Computed values

With DFT (r2SCAN), we obtain for Pd₂AuZn intermetallic (#123) an incompressibility of 161 GPa.